r²SCAN+rVV10 run on NaLi2Tl3Br6 (C2/m, No. 12) finished: electron effective mass at 23° from the c axis = 0.42 m_0, electron effective mass along b = 0.53 m_0, effective electron mass at 14° to the [101] direction = 0.62 m_0